{"formula": "SrTaH₇", "sg": "P2₁/m", "xc": "DFT (r2SCAN)", "mean distance from the H site to its first shell of neighbours [Å]": 1.820}
{"formula": "Pd5Zn3", "sg": "Cmmm", "case": "+3% biaxial strain in the (010) plane", "xc": "OFR2", "density of states within about 0.2 eV of the Fermi level [states/eV per atom]": 0.388}
{"formula": "In₂AlSb₂As", "sg": "P3m1", "xc": "DFT (PBEsol)", "volume [Å³ per atom]": 30.7}
{"formula": "Pt₂NiAl₃", "sg": "P4̄m2", "xc": "SevenNet-l3i5 (machine-learned potential)", "volume [Å³ per atom]": 17.3}
{"formula": "NbAg₃", "sg": "P4/nmm", "case": "-1.5% uniaxial deformation along [001], cell otherwise fixed", "xc": "DFT (PBEsol)", "density of states within about 0.2 eV of the Fermi level [states/eV per atom]": 0.436, "energy relative to the unstrained cell [meV/atom]": 2.489, "uniaxial stress, positive in tension [GPa]": -2.932}
{"formula": "β-Zn₂V₂O₇", "sg": "C2/m", "case": "-4.5% biaxial strain parallel to (001)", "xc": "GLLB-SC", "remark": "doubtful", "electron effective mass [electron masses]": 1.56}
{"formula": "Pb₂Mo₂NO₅", "sg": "P4/mmm", "xc": "r²SCAN+rVV10", "formation energy [eV per atom]": -1.53}
{"formula": "W₂MoSe₆", "sg": "P6̄m2", "case": "at 1.5 GPa", "xc": "DD-RSH-CAM", "calculated smallest direct gap [eV]": 1.795}
{"formula": "SnBr₂", "sg": "Pnma", "case": "-3% uniaxial strain parallel to [001]", "xc": "rev-vdW-DF2", "electron effective mass [electron masses]": 0.51}
{"formula": "LaPt₃", "sg": "Pm3̄m", "xc": "DFT (r2SCAN)", "formation energy [eV per atom]": -0.90}
{"formula": "In₂TiF₆", "sg": "P3̄m1", "xc": "N12-SX", "calculated band gap [eV]": 3.92}
{"formula": "Pb₂TiSiO₆", "sg": "P4/mmm", "xc": "DFT (r2SCAN)", "formation energy [eV per atom]": -2.30}